With DFT-r2SCAN, we obtain for TiMoRe2 (P4/mmm) a magnetic moment of 0.00 Bohr magnetons per atom.

With DFT-r2SCAN, we obtain for CoBe8Ga (R-3m) a rigidity modulus of 70 GPa and a Young's modulus of elasticity of 176 GPa.

Calculations on Lu3SiSe2 (Immm) (spin-orbit: if heavy) with the Boltzmann equation for a metal (on r2SCAN's electron-phonon coupling, with PBEsol's spin-orbit correction) yield a resistivity due to phonon scattering at 300 K, calculated with the r2SCAN functional and any correction for spin-orbit interaction of 18.28 μΩ cm, a phonon-limited resistivity at 300 K along the most conductive direction (r2SCAN, with any spin-orbit correction) of 16.06 μΩ cm, a ρ_max/ρ_min over directions (r2SCAN, SOC-corrected where applicable) of 1.24, a conduction-electron mean free path at 300 K calculated with r2SCAN plus any correction for spin-orbit interaction of 11.9 nm, an electron mean free time in the Drude model at 300 K of 14.7 fs and a 300 K resistivity of 8-nm-wide square nanowires from r2SCAN, corrected for spin-orbit interaction where applicable of 28.5 μΩ cm.

Calculations on InSbSe (Pm) with r2SCAN+rVV10 yield a rigidity modulus of 11 GPa and a Young's modulus of elasticity of 28 GPa.

With DFT-r2SCAN, we obtain for the ordered Hf0.5Ti0.5Nb2O4N2(100) surface (Pc) a specific surface energy of 1.31 J m⁻².

Calculations on CsMn3AuTe4 (Ima2) with r2SCAN+rVV10 yield a rigidity modulus of 10 GPa and a Young's modulus of elasticity of 26 GPa.

Experiment gives Zr5Al3 (phase not stated) a density of 5.392 g/cm³ (X-ray density). Calculations on Zr5Al3 (I4/mcm) with DFT-r2SCAN yield a density of 5.38 g/cm³, an energy relative to competing phases of 23 meV/atom, a cohesive energy of 5.33 eV atom⁻¹ and a density of states at the Fermi level of 0.64 per eV per atom.

Calculations on the (001) surface of Mn2FeCo2 (I4/mmm) with DFT-r2SCAN yield a work function of 3.83 eV.

Calculations on Cr4AlB4 (Immm) with DFT-r2SCAN yield a compression modulus of 244 GPa.

Calculations on MgZr2N3 (Cmmm) with DFT-r2SCAN yield a V/N of 11.6 Å³ per atom.

With r2SCAN's bands fitted to HSE06's (with spin-orbit coupling), we obtain for Cu4WO5 (I-4) (temperature: 600, bands: hse06, carriers: holes, doping: 19) an Eg used (HSE06+SOC) of 1.85 eV.

Calculations on Mg2MnF6 (P-31m) with r2SCAN+U yield a density of 3.49 g/cm³ and an energy relative to competing phases of 23 meV/atom.

With phonons at Γ and the response to a field (r2SCAN+rVV10), we obtain for ordered Ga0.25Al0.75Sb (P-43m) a static relative permittivity supplied to AMSET of 12.5 and an effective polar phonon frequency in energy units of 35 meV.

With DFT-r2SCAN, we obtain for Sc4TaN5 (I4/m) a formation energy per atom of -2.04 eV atom⁻¹.

Calculations on CuAu-ordered Ga0.5Al0.5As with r2SCAN+rVV10 yield a formation energy per atom of -0.52 eV atom⁻¹.

Calculations on Cu2Ag2Sn (P4/m) with r2SCAN+rVV10 yield a V/N of 15.8 Å³ per atom.

Calculations on Zn4In2As3I5 (Pmm2) with DFT-r2SCAN yield a magnetic moment of 0.00 Bohr magnetons per atom.

Calculations on the (031) surface of Ta8MoGa2Ge (Cccm) with DFT-r2SCAN yield a work function of 3.94 eV.

Calculations on Sr2MgH4F2 (I4/mmm) with DFT-HSE06 yield a calculated energy band gap of 1.04 eV.

Calculations on Ba2Au3Ga5 (Ibam) with phonons alone in r2SCAN, at 300 K yield a r2SCAN electron mean free path at 300 K of 4.0 nm.

Calculations on Rb3CuO2F2 (Pmma) with r2SCAN+rVV10 yield a V/N of 21.5 Å³ per atom.

With r2SCAN+rVV10, we obtain for Ta3N4 (I4/mmm) a hyperbolic bandwidth of 0.84 eV, a CIELAB chroma of 25, a L* colour parameter of 84, a red–green coordinate a* of 4, a CIELAB yellow-blue coordinate b* of 25 and a minimum plasma frequency over polarization directions of 3.21 eV.

With r2SCAN, at 300 K with vibrations, we obtain for Ti2CoCu (Fm-3m) a r2SCAN volume at 300 K including vibrational effects of 14.03 Å³ per atom.

Calculations on GeB2O5 (C2) with DFT-HSE06 yield a calculated Eg^dir of 6.42 eV, a calculated electronic band gap Eg with SOC included of 6.35 eV, a density of 3.60 g/cm³ and an energy relative to competing phases of 58 meV/atom.

Calculations on In2Ga2Te3 (R-3m) with rev-vdW-DF2 yield a formation energy per atom of -0.23 eV atom⁻¹.

With DFT-r2SCAN, we obtain for ordered Ga0.25Al0.75P (P-43m) a λ (r2SCAN, 0.1 holes/atom) of 0.37, a r2SCAN ωln for hole doping of 0.1 per atom of 23.3 meV, a superconducting Tc from an anisotropic r2SCAN calculation at a hole concentration of 0.1 per atom of 0.5 K and a r2SCAN Tc for p-type doping of 0.1 holes per atom of 0.5 K.

Calculations on In3Sn3Mo2S4 (P3m1) with DFT-r2SCAN yield a formation energy per atom of -0.40 eV atom⁻¹.

With Boltzmann transport at a constant relaxation time (r2SCAN's bands fitted to HSE06's, with spin-orbit coupling), we obtain for La2GeTe (R-3m) a Seebeck coefficient S at 300 K and zero doping of -19 uV/K, an inertial (conductivity) effective mass at 300 K with 10²⁰ electrons/cm³ of 0.19 m0, a thermopower at 300 K for electron doping of 10²⁰ cm⁻³ within the constant scattering time approximation of -24 uV/K, a conductivity effective mass at a hole concentration of 10²⁰ cm⁻³ and 300 K of 0.39 m0, a CRTA Seebeck coefficient α at a p-type carrier density of 10²⁰ cm⁻³ and 300 K of -12 uV/K and an n-type Fermi surface complexity factor Nv*K* at 10²⁰ cm⁻³ and 300 K of 4.1.

Calculations on SiAs (R3m) with r2SCAN+D4 yield a magnetic moment of 0.00 Bohr magnetons per atom.

With DFT-r2SCAN, we obtain for Heusler Co2MnSi (Fm-3m) a density of 7.66 g/cm³, an energy relative to competing phases of -122 meV/atom, a cohesive energy of 4.83 eV atom⁻¹ and a density of states at the Fermi level of 0.28 per eV per atom.

Calculations on Cs2TlNiO3 (P-1) with r2SCAN+U yield a formation energy per atom of -1.17 eV atom⁻¹.

Calculations on Au6Sn5 (C2/c) with DFT-r2SCAN yield a density of 11.82 g/cm³, an energy relative to competing phases of 63 meV/atom, a cohesive energy of 3.40 eV atom⁻¹ and a density of states at the Fermi level of 0.34 per eV per atom.